compound, symmetry, theory, result
Co3Mn3Nb2O16, P1, r2SCAN+U, m_n* at 18° to the bc-plane normal 4.1 m₀; effective electron mass along a direction 18° from [010] 6.5 m₀; conduction-band effective mass normal to the (001) plane 38 m₀
GaAl3N4, Pmn21, DFT (r2SCAN), m_e* along c 0.29 m₀; effective mass of electrons along the crystallographic a axis 0.30 m₀; electron effective mass along b 0.32 m₀
RbMnOsO6, P312, DFT (r2SCAN), electron effective mass in the ab plane 5.1 m₀; m_e* along c 40 m₀
K2InTiCl6, P-1, r2SCAN+U+rVV10, electron mass 16° off the [11−1] direction 2.3 m₀; electron mass 12° off the [1−11] direction 5.8 m₀; electron mass 10° off the [1−1−1] direction 7.0 m₀